r²SCAN predicts that AgRh2S4 (Fd-3m) has a N_4d(E_F) of Ag in states/(eV·Ag atom) of 0.55, a N_4d(E_F) of Rh in states/(eV·Rh atom) of 0.83 and a N_3p(E_F) of S in states/(eV·S atom) of 0.93.

r²SCAN predicts that Ag5In2Ga4 (C2/m) has a N_4d(E_F) of Ag in states/(eV·Ag atom) of 0.053, a N_5s(E_F) of In in states/(eV·In atom) of 0.10, a N_5p(E_F) of In in states/(eV·In atom) of 0.32, a N_4s(E_F) of Ga in states/(eV·Ga atom) of 0.087 and a N_4p(E_F) of Ga in states/(eV·Ga atom) of 0.39.

r²SCAN gives Ti₄V₂In₃N₃ (C2/c, no. 15) a N_3d(E_F) of Ti in states/(eV·Ti atom) of 0.81, a N_3d(E_F) of V in states/(eV·V atom) of 1.00, a N_5s(E_F) of In in states/(eV·In atom) of 0.016, a N_5p(E_F) of In in states/(eV·In atom) of 0.13 and a N_2p(E_F) of N in states/(eV·N atom) of 0.046.

r²SCAN predicts that HfVAl₂ (P4/mmm, no. 123) has a N_5d(E_F) of Hf in states/(eV·Hf atom) of 0.41, a N_3d(E_F) of V in states/(eV·V atom) of 0.88 and a N_3p(E_F) of Al in states/(eV·Al atom) of 0.15.

r²SCAN gives Ti₂TaW (Imma, no. 74) a N_3d(E_F) of Ti in states/(eV·Ti atom) of 1.30, a N_5d(E_F) of Ta in states/(eV·Ta atom) of 1.02 and a N_5d(E_F) of W in states/(eV·W atom) of 0.72.

r²SCAN gives Sc₅Sb₂As₂ (Cmce, no. 64) a N_3d(E_F) of Sc in states/(eV·Sc atom) of 0.90, a N_5s(E_F) of Sb in states/(eV·Sb atom) of 0.006, a N_5p(E_F) of Sb in states/(eV·Sb atom) of 0.063, a N_4s(E_F) of As in states/(eV·As atom) of 0.006 and a N_4p(E_F) of As in states/(eV·As atom) of 0.069.

r²SCAN predicts that Mo₄Rh₃Ir₂ (C2/m, no. 12) has a N_4d(E_F) of Mo in states/(eV·Mo atom) of 0.76, a N_4d(E_F) of Rh in states/(eV·Rh atom) of 0.50 and a N_5d(E_F) of Ir in states/(eV·Ir atom) of 0.47.

r²SCAN predicts that Mg₃Au₄Zn₇ (C2/m, no. 12) has a N_5d(E_F) of Au in states/(eV·Au atom) of 0.036 and a N_3d(E_F) of Zn in states/(eV·Zn atom) of 0.005.